Computed values

The reaction MoO2Cl2 → MoO2Cl* + Cl* at a full inhibitor layer of acetic acid (bound by AcOH → C2H3O2* + ½ H2; 7.6 per nm²), less one molecule per cell, on Ru(0001) (clean surface) (1.57 nm² slab cell, gas phase at 10 Pa) was studied in transition-state theory on r2SCAN+rVV10 (remark: not checked against measurements; from a constrained structure, not a true saddle; the adsorbed precursor is ionized, so this holds only at about one per cell; the product can fall back, so it assumes a further step that takes 1 s; the top may be a constrained point on the way into the layer; with estimated vibrations), where its log10(net TOF / s⁻¹) at 250 °C, without competing reactions equals -5.7, its log10(net TOF / s⁻¹) at 400 °C, without competing reactions equals -7.5 and its log10(net TOF / s⁻¹) at 550 °C, without competing reactions equals -8.5.

Within transition-state theory on r2SCAN+rVV10, the reaction HfCp(NMe2)3 → C11H22HfN3* + H* (by C-H scission, with the H going to the surface's N; HfCp(NMe2)3 = (cyclopentadienyl)tris(dimethylamido)hafnium) on clean TiN(100) surface (1.16 nm² slab cell, gas phase at 10 Pa) (remark: this method missed its lab check on sticking probabilities; crowded by its periodic images; the product can fall back, so it assumes a further step that takes 1 s; with estimated vibrations) is found to have a log10(net TOF / s⁻¹) at 150 °C, without competing reactions of -11.7, a log10(net TOF / s⁻¹) at 250 °C, without competing reactions of -9.8, a log10(net TOF / s⁻¹) at 350 °C, without competing reactions of -11.0 and a log10(net TOF / s⁻¹) at 450 °C, without competing reactions of -12.2.

Within transition-state theory on ωB97M-V//r2SCAN+rVV10, the reaction MoOF3* + H2 → MoHF3(OH)* on model SiOCH surface (methylated a-SiO2, 2.8 Si-CH3 and 1.4 OH per nm²) bearing O-MoOF3* formed from O-H* and MoOF4 with release of HF (1.45 nm² slab cell, gas phase at 10 Pa) (remark: not checked against measurements; one patch of a glass that a learned potential made; the adsorbed and transition states count from slightly different forms of the surface; the product can fall back, so it assumes a further step that takes 1 s; the reference surface relaxed to a lower form; the slab may have a lower form; with estimated vibrations) is found to have a log10(net TOF / s⁻¹) at 150 °C, without competing reactions of -24.8, a log10(net TOF / s⁻¹) at 250 °C, without competing reactions of -21.9, a log10(net TOF / s⁻¹) at 350 °C, without competing reactions of -20.2 and a log10(net TOF / s⁻¹) at 450 °C, without competing reactions of -19.1.

The reaction MoO2Cl2 → MoO2Cl* + Cl* at a full inhibitor layer of methoxytrimethylsilane (bound by SiMe3(OMe) → SiC4H11O* + ½ H2; 2.6 per nm²) on bare Mo(110) (1.54 nm² cell, gas at 10 Pa) was studied in transition-state theory on r2SCAN+rVV10 (remark: not checked against measurements; an unconfirmed saddle; the product can fall back, so it assumes a further step that takes 1 s; with estimated vibrations), where its log10(net TOF / s⁻¹) at 250 °C, without competing reactions equals 2.8, its log10(net TOF / s⁻¹) at 400 °C, without competing reactions equals 2.2 and its log10(net TOF / s⁻¹) at 550 °C, without competing reactions equals 1.8.